Calculated properties

We ran r2SCAN+SOC on a (0 0 1)-oriented surface of Sc₃GeTe₂ (space group Fddd, #70) (12.0 Å thick film) and found that its electronic density of states near the Fermi level (within about 0.2 eV) is 0.604 states/eV per atom.